DFT results

Nb2Au3 (I4/mmm) was studied in DFT-r2SCAN, where its density of states at the Fermi level equals 0.66 per eV per atom.
Within DFT-r2SCAN, L12 NbZn3 (Pm-3m) is found to have a density of states at the Fermi level of 0.32 per eV per atom.